## TiMo2Ga2 (P4/mbm)
r2SCAN+SOC results
remark: doubtful: it includes the strain energy of another functional's geometry
enthalpy of formation: -0.28 eV per atom

## Ca4Sn2S3O5 (Pm)
DFT-HSE06 results
theoretical band gap Eg: 1.91 eV

## orthorhombic Ti-Au-Zn compound TiAu₂Zn₂ (Cmcm, orthorhombic)
PET-OMAD-S (machine-learned potential) results
mean atomic volume: 15.5 Å³ per atom

## (1 0 0) monoclinic palladium silver telluride Pd₈AgTe₂ surface (C2/m, monoclinic), 13.8 Å thin film
DFT (LDA) results
workfunction: 4.90 eV